Computed values

Q: What does DFT (r2SCAN) give for the (10-10) surface of Mg3Y3IrPt2 [P-62m] (6.3 Å film)?
A: The surface energy is 1.26 J/m2.

Q: What does HISS give for CuAg4 [#15]?
A: The theoretical band gap is 0.00 eV.

Task: estimate the BEEF-vdW result for CaSr8 [#139].
Answer: density of states within about 0.2 eV of the Fermi level 1.312 states/eV per atom

Q: What does hybrid DFT (HSE06) give for MnCuBaSe3(110) surface [#63] (7.6 Å thick layer) (remark: doubtful)?
A: The electron affinity is 4.25 eV.

Q: What does WC give for a (001) film of PtCo2 (ca. 11 Å thick, outermost cobalt exchanged for nickel)?
A: The work function is 4.94 eV.

Q: What does DFT-PBEsol give for Sc3TiNi4 [Fmmm]?
A: The volume is 14.7 Å³/atom.

Q: What does DFT (r2SCAN) give for Ta4CN3(11-20) surface [#187] (7.4 Å thick layer)?
A: The mean distance to the nearest neighbour is 2.129 Å, the distance between the film's outermost nuclei is 5.749 Å and the shortest distance between two atoms is 2.028 Å.

Task: estimate the SevenNet-l3i5+D3(BJ) (machine-learned potential) result for a neutral tellurium-on-sulfur antisite defect (next to 3 Bi and 3 Sb) in Bi3SbS3Te3 [#8] (30-atom cell, μi = μi(pure element)).
Answer: formation energy 0.76 eV